Computed values

| Compound | System | Theory | Remark | Energy of the +2/+1 transition level relative to the valence-band edge of Al0.25Ga0.75N [eV] | Energy of the +1/0 transition level relative to the valence-band edge of Al0.25Ga0.75N [eV] |
|---|---|---|---|---|---|
| Si on Ga's site with added H near the interface of Al2O3 on Al0.25Ga0.75N(0001) | at a depth of 3.4 Å in Al0.25Ga0.75N, measured from interface 1 between its Ga face (0001) and Al2O3 | TASK | one site in one model; a metastable level in HSE06; the passivant doesn't stay bonded at the defect; the same calculation in HSE06 missed its lab check | 2.67 | 1.63 |